First-principles data

crystal & symmetry & case & method & remark & result \\
\hline
PdAuIn4 & P4/mmm & (101) surface, 11.1 Å film & r2SCAN+D3(BJ)-ATM & - & work function 4.1 eV \\
LiLa$_2$FeO$_6$ & R$\bar{3}$ & substitutional Br impurity at the Li site, sublattice concentration 1/4 & r2SCAN+rVV10 & not the ground state & net spin moment of the cell 14 μB; largest spin moment on one atom 3.143 μB \\
Nb$_{13}$Au$_3$ & Amm2 & neutral Au-on-Nb antisite defect (site 2 of 7), periodic cell with 32 atoms & PBEsol & - & density of states within about 0.4 eV of the Fermi level 0.846 states/eV per atom \\
La$_2$Au$_3$Zn$_6$ & P31m & neutral Au vacancy, periodic cell with 33 atoms & HISS & - & density of states within about 0.4 eV of the Fermi level 0.465 states/eV per atom \\
Hf$_4$Nb$_2$Al$_3$C$_3$ & C2/c & neutral Hf vacancy (site 1 of 2), 24-atom supercell, referenced to the pure elements & PBEsol & - & formation energy 5.3 eV \\
LiBa$_2$CuP$_2$(11$\bar{2}$0) slab & P$\bar{6}$m2 & 8.6 Å thick layer & HSE06 & - & mean distance to the nearest neighbour 2.584 Å; distance between the film's outermost nuclei 6.696 Å; shortest distance between two atoms 2.270 Å \\
Ag$_2$SnAsSe$_4$ & P1 & neutral Se vacancy (next to 3 Ag, 1 As and 2 Sn), periodic cell with 32 atoms & optB88-vdW & - & density of states within about 0.4 eV of the Fermi level 0.287 states/eV per atom \\
Cr3Si-type Mo$_3$Pt & - & substitutional Zn impurity at the Mo site, sublattice concentration 1/24 & HISS & - & density of states within about 0.4 eV of the Fermi level 0.656 states/eV per atom \\
LaYSiO5 & Pc & Sb_Si (site 1 of 2), sublattice concentration 1/4 & r2SCAN+rVV10 & - & net spin moment of the cell 1 μB; largest spin moment on one atom 0.210 μB \\
SrNbO3 & Pnma & - & HSE06 & - & density of states within about 0.4 eV of the Fermi level 0.237 states/eV per atom \\
La$_{10}$ZnAgPb$_6$ & P$\bar{3}$1m & - & HSE06 & - & transverse speed of sound in a polycrystal 1.749 km/s; elastic Debye temperature 181.9 K \\
MgTi$_2$FeIr$_2$Ga$_2$ & P$\bar{4}$m2 & neutral Ti-on-Ir antisite defect (8-fold site), 32-atom supercell, referenced to the pure elements & PBEsol & - & formation energy 2.3 eV \\
Sn2TiO4 & P42/mbc & As substituting for Ti, 1 in 4 & PBEsol & - & substitution energy 6.5 eV \\
pyrite-type GeN$_2$(0 0 1) slab & Pa$\bar{3}$ & 4.7 Å thick layer & LDA & - & calculated band gap 1.2 eV \\
SrCuNiF$_6$(1 0 0) slab & C2 & 8.1 Å thick layer & r2SCAN & - & largest spin moment on one atom 1.749 μB \\
Ta$_2$Ge(1 0 1) slab & I4/mcm & 8.0 Å thick layer & PET-OMat-S (machine-learned potential) & - & surface energy 2.0 J/m² \\
MnFe$_3$Ni$_2$(1 1 0) slab & P4mm & 8.0 Å thick layer & PBEsol & - & work function 4.8 eV \\
Ru$_2$RhAl$_3$ & P4/mmm & neutral Ru vacancy, 24-atom supercell, referenced to the pure elements & r2SCAN & - & formation energy 1.5 eV \\
Ga$_3$AlPAs$_3$ & P3m1 & neutral Ga vacancy (next to 3 As and 1 P), 32-atom supercell, referenced to the pure elements & PBEsol & doubtful & formation energy 3.3 eV \\
SrCu$_2$As$_2$(1 0 0) slab & P4/nmm & 6.4 Å thick layer & PBEsol & - & work function 4.1 eV \\
CaY2Se4 & Imma & (110) surface, 8.7 Å film & r2SCAN & - & surface energy 0.4 J/m² \\
PtAgBi2 & P-3m1 & (10-10) surface, 11.5 Å film & WC & doubtful: it includes the strain energy of another functional's geometry & surface energy 0.7 J/m² \\
VRh$_2$ & - & (100) surface slab, t ≈ 10 Å, outermost Rh atoms replaced with Cu & HSE06 & - & calculated band gap 0.0 eV \\
Sc$_2$Cu$_2$Sn(1 0 1) slab & P4/mbm & 9.3 Å thick layer & PBEsol & - & surface energy 1.6 J/m² \\